Computed values

With r2SCAN meta-GGA, we obtain for TaRu5 (P-62m, No. 189) a ⟨V_Bader⟩(Ta) of 12.3 Å3 and a ⟨V_Bader⟩(Ru) of 14.6 Å3.